Within HLE16, a Sb_Mg center in monoclinic Mg2TeO5 (space group C2/c) (1 of 12 replaced) (remark: doubtful) is found to have a computed widest gap in the density of states around EF of 0.714 eV.
Within PET-OMat-S (machine-learned potential), a Ga_Cu center in tetragonal CuCr2Se4 (space group I41/amd) (1 of 4 replaced) is found to have a substitution energy E_sub of -0.8 eV.